β-Ga$_2$O$_3$ (C2/m, #12), substitutional Li impurity at the Ga site ($\mathrm{Li_{Ga}}$), Ga site with O coordination number 6 and average bond distance 2.00 Å, supercell moment 1 μB for charge -1, 0 μB for charge -2, metastable atomic arrangement for charge -1 by DD-r²SCAN -> generalized coordinate change ΔQ, charge states -1/-2 2.28 amu^½ Å, ΔR$_{max}$ between charge states -1 and -2 0.18 Å
InGaZnO$_4$ (P2/m, #10), Li-vacancy pair ($\mathrm{Li_{Zn}}$–$\mathrm{Va_{In}}$), ordered cation arrangement, at the In site with 6 O nearest neighbours, mean distance 2.19 Å, net magnetization 2 μB in charge state 0 and 1 μB in charge state -1 by HISS (remark: the same atoms are lower as another defect) -> generalized coordinate change ΔQ, charge states 0/-1 3.19 amu^½ Å, ΔR$_{max}$ between charge states 0 and -1 0.22 Å
beta-Si3N4 (P63/m), vacancy of Si, net spin 0 μB at charge -2 and 1 μB at charge -3 by HSE06 -> generalized coordinate change ΔQ, charge states -2/-3 4.00 amu^½ Å, ΔR$_{max}$ between charge states -2 and -3 0.89 Å
monoclinic HfO2 (P21/c), interstitial F, net spin 2 μB at charge +1 and 1 μB at charge 0, in a metastable form at charge +1 by HISS (remark: the same atoms are lower as another defect) -> generalized coordinate change ΔQ, charge states +1/0 3.69 amu^½ Å, ΔR$_{max}$ between charge states +1 and 0 0.16 Å
wurtzite GaN (P63mc), Cu on Ga's site, net spin 3 μB at charge +1 and 2 μB at charge 0 by DD-r²SCAN -> generalized coordinate change ΔQ, charge states +1/0 1.18 amu^½ Å, ΔR$_{max}$ between charge states +1 and 0 0.07 Å
alpha-quartz SiO$_2$ (P3$_2$21, #154), substitutional F impurity at the O site ($\mathrm{F_{O}}$), total magnetization (μB): 1 for q = 0, 0 for q = -1, metastable minimum for q = 0 by DD-r²SCAN (remark: one charge is never the lowest (negative U); it has rearranged away from the named sites) -> generalized coordinate change ΔQ, charge states 0/-1 8.52 amu^½ Å, ΔR$_{max}$ between charge states 0 and -1 0.92 Å
α-Al$_2$O$_3$ (R$\bar{3}$c, #167), substitutional Se impurity at the O site ($\mathrm{Se_{O}}$), net spin 1 μB at charge +3 and 0 μB at charge +2, in a metastable form at charge +3 and +2 by DD-r²SCAN (remark: one charge is never the lowest (negative U)) -> generalized coordinate change ΔQ, charge states +3/+2 8.71 amu^½ Å, ΔR$_{max}$ between charge states +3 and +2 0.97 Å
diamond cubic Si, S–vacancy pair ($\mathrm{S_{Si}}$–$\mathrm{Va_{Si}}$), N↑ − N↓ equivalent to 1 μB at q = +1 and 0 μB at q = 0 by HISS (remark: the spin is unsure) -> generalized coordinate change ΔQ, charge states +1/0 4.20 amu^½ Å, ΔR$_{max}$ between charge states +1 and 0 0.44 Å